crystal; symmetry; system; functional; average outward displacement of the defect's nearest neighbors [Å]; largest atomic shift in the host crystal [Å]
AuAg3; P-6m2, no. 187; neutral vacancy on the Ag sublattice (next to 9 Ag and 3 Au), 36-atom host supercell; PBEsol; -0.031; 0.041
InGaPSb; R3m; neutral P-on-Sb antisite, 28-atom cell; PBE; -0.208; 0.218
ScInGaAlN4; P2/m, no. 10; neutral antisite Sc on the In sublattice, 32-atom host supercell; PBEsol; -0.040; 0.066
ZrN; P63/mmc; neutral Zr vacancy, 36-atom cell; PBEsol; 0.104; 0.107
rocksalt LiBr; -; neutral vacancy on the Li sublattice, 54-atom host supercell; PBE; 0.082; 0.082
MgSc; R-3m, no. 166; neutral vacancy on the Mg sublattice, 32-atom host supercell; PBEsol; -0.018; 0.021
Sr5CdO6; Pmmm, no. 47; neutral vacancy on the Sr sublattice (site 1 of 3), 24-atom host supercell; PBEsol; 0.154; 0.234
Ba3N; P-31m, no. 162; neutral vacancy on the N sublattice, 24-atom host supercell; r2SCAN; 0.242; 0.253
ordered Hf0.2Ti0.8N; R-3m, no. 166; neutral vacancy on the N sublattice (site 2 of 3), 40-atom host supercell; r2SCAN; 0.067; 0.069
RhNiAl2; P4/mmm; neutral Ni-on-Rh antisite, 32-atom cell; PBEsol; -0.028; 0.042
Ag3CuNi2Sn2; Amm2, no. 38; neutral vacancy on the Cu sublattice, 32-atom host supercell; PBEsol; 0.024; 0.232
LiCdGa2; P2/m, no. 10; neutral vacancy on the Li sublattice (site 2 of 2), 24-atom host supercell; PBEsol; -0.064; 0.316
ordered Ge0.5Si0.5O2; P21/c, no. 14; neutral vacancy on the Si sublattice, 36-atom host supercell; PBEsol; 0.111; 0.163
SnSi2Ge3; P3m1; neutral Si-on-Ge antisite (site 4 of 6), 48-atom cell; r2SCAN; -0.033; 0.046
HfTi7Si8; Pm; neutral Si vacancy (site 1 of 8), 32-atom cell; r2SCAN; -0.024; 0.118
TaNb2N3; P-6m2, no. 187; neutral vacancy on the N sublattice (next to 3 Nb and 3 Ta), 24-atom host supercell; PBE; 0.013; 0.015